| Crystal | System | Theory | Remark | Smallest Al-to-F distance r_min [Å] | Average change in bond vectors far from the dopants [Å] |
|---|---|---|---|---|---|
| freestanding (-111)-oriented monoclinic HfO2 (P21/c) thin film with a thickness of 6 cation layers | bare, doped with 1 Al for Hf and 1 F for O per 44 Å² cell, dopants in the outermost cation layer | r2SCAN+rVV10 | not checked against measurements | 3.04 | 0.02 |